Calculated properties

We ran DFT (r2SCAN) on the (110) surface of CuAgZn2 (Fm-3m) and found that its surface energy σ is 1.1 J m⁻².

We ran hybrid DFT (HSE06) on Ag2HgSI2 (Cmc21) and found that its calculated band-gap energy is 2.4 eV.

We ran hybrid DFT (HSE06) on CsGaS₂-mC16 (temperature: 300) and found that its component of the lattice thermal conductivity tensor along c at 300 K (DFT-HSE06, BTE) is 3.18 W/m-K.

When monoclinic AgSbTe (C2/m) is calculated with hybrid DFT (HSE06), the density is 6.62 g/cm³ and the signed distance to the hull of all other phases (positive above) is 42 meV per atom.

We ran Boltzmann equation in r2SCAN+rVV10 on tetradymite-type Sb₂Te₂Se and found that its fractional contribution of intermode tunnelling to κph at T = 300 K from the phonon Boltzmann equation in r2SCAN is 8.47 %, its κL anisotropy (max/min) at 300 K from the r²SCAN phonon BTE is 3.72, its minimum over directions of the lattice thermal conductivity κl at 300 K from r2SCAN Boltzmann transport is 0.68 W/m-K, its mean relative spectral width of the phonon modes at 300 K from Boltzmann transport theory at the r²SCAN level is 3.39 % and its average κ_lat (r2SCAN+vdW, 300 K) is 1.92 W/m-K.

We ran DFT (r2SCAN) on orthorhombic YPd₄ (Imma) and found that its formation energy per atom is -0.7 eV per atom.

We ran DFT (PBEsol) on antiperovskite Cr₃GaN and found that its incompressibility is 262 GPa.

When CN (Pnnm) is calculated with DFT (r2SCAN), the calculated lowest direct bandgap is 4.94 eV.

When hexagonal YRh₆P₄ (P-6) is calculated with DFT (r2SCAN), the hyperbolic bandwidth is 0.00 eV, the CIELAB chroma C*ab is 1, the lightness index L* is 76, the CIE a* is -1, the CIE b* is 0.0 and the lowest principal plasma energy is 1.54 eV.

We ran DFT (PBEsol) on tetragonal Ti₂Si (I4/mcm) and found that its shear modulus is 106 GPa and its tensile modulus is 257 GPa.

When AlGeTe3 (P-31m) is calculated with a fit to the RPA's screening (on r2SCAN's bands), the screening wavenumber is 1.17 Å⁻¹.

When monoclinic SrWN₃ (C2/m) is calculated with DFT (r2SCAN), the shear modulus is 51 GPa and the tensile modulus is 131 GPa.

When rhombohedral HgCdTe₂ (R3m) is calculated with HSEsol, of the electrons alone, at long wavelengths, the double refraction is 0.067 and the refr. index is 3.102.

We ran Boltzmann equation in r2SCAN, with Mg's mass set to 47.9 on hexagonal MgMoN₂ (P6₃/mmc) (temperature: 300, grain: 20, mass of: Mg, mass: 47.9) and found that its directionally averaged κL at 300 K from the r2SCAN phonon BTE with one element's mass altered is 54.35 W/m-K, its maximum directional κL at 300 K from the r2SCAN phonon Boltzmann transport equation with one element's mass modified is 62.20 W/m-K, its lowest directional κL at 300 K (r2SCAN, phonon BTE, mass of one element altered) is 38.63 W/m-K, its ratio of κph along the most conductive direction to that along the least conductive at 300 K with one element assigned a different mass (Boltzmann transport, r²SCAN meta-GGA) is 1.61, its direction-averaged κL at 300 K without isotope scattering (r2SCAN phonon BTE, modified atomic mass for one element) is 75.53 W/m-K and its mean fractional linewidth ⟨Γ/ω⟩ at T = 300 K from the phonon BTE (r2SCAN, one element assigned a different mass) is 0.34 %.

We ran r2SCAN+U on monoclinic Na₃Mn₂SbO₆ (C2/m) and found that its density is 4.69 g/cm³ and its signed distance to the hull of all other phases (positive above) is -32 meV per atom.

When tetragonal BeZnSn₂As₄ (I-4) is calculated with AMSET without the carriers' screening of phonons (r2SCAN's bands fitted to HSE06's, with spin-orbit coupling), the ratio of POP to total scattering rate for holes in the pristine crystal at T = 900 K is 87 %, the p-type power factor anisotropy at 900 K (AMSET, best-axis peak over worst-axis value at the same doping) is 1.1, the maximum p-type power factor along the best axis at 900 K from AMSET is 59.4 μW/(cm K²), the electrical conductivity σ computed with AMSET for 10¹⁹ cm⁻³ hole doping at 900 K is 103 S/cm and the hole mobility at p = 10¹⁹ cm⁻³ and 900 K (AMSET) is 64 cm²/(V s).